DFT results

Formula  Space group  Method  Hill shear modulus [GPa]  VRH-averaged elastic modulus E [GPa]  Poisson's ratio (Voigt–Reuss–Hill average)  Isotropic aggregate V_P [km/s]  v_t (polycrystal) [km/s]  θ_D from the mean sound velocity [K]
Ru2PtAl3  Cmmm  PET-OMat-S (machine-learned potential)  106.0  269.1  0.270  5.911  3.321  459.0